First-principles data

r2SCAN+rVV10 predicts that a substrate-free Hf0.5Zr0.5O2 film 5 cation layers thick, cut parallel to the (101) plane of the tetragonal P42/nmc crystal (indices based on a 3.6 × 3.6 × 5.2 Å unit cell, alternating Hf/Zr layers, 1 substitution(s) of 2 Cl for one O per 45 Å² on each side) (remark: not checked against measurements) has an average bond distance in metal layer 1 counting inward from the surface (mean of top and bottom) of 2.171 Å, an average bond distance in metal layer 2 counting inward from the surface (mean of top and bottom) of 2.152 Å and an average bond distance in metal layer 3 counting inward from the surface (mean of top and bottom) of 2.156 Å.

r2SCAN+rVV10 gives an unsupported (001) nanosheet comprising 3 cationic layers of orthorhombic Pca21-HfO2 (polar axis [001], no adsorbates) (remark: not checked against measurements; it may have no barrier to the lower form; only metastable) an average bond length in cation layer 1 from the positive polar surface of 2.020 Å, an average bond length in cation layer 2 from the positive polar surface of 2.096 Å and an average bond length in cation layer 3 from the positive polar surface of 2.071 Å.

r2SCAN+rVV10 gives a free-standing (111) film of 5 cation layers cut from monoclinic (P21/c) ZrO2 (with 3 H2O taken up on each face per 49 Å² cell) (remark: not checked against measurements) an average bond distance in metal layer 1 counting inward from the surface (mean of top and bottom) of 2.141 Å, an average bond distance in metal layer 2 counting inward from the surface (mean of top and bottom) of 2.139 Å and an average bond distance in metal layer 3 counting inward from the surface (mean of top and bottom) of 2.141 Å.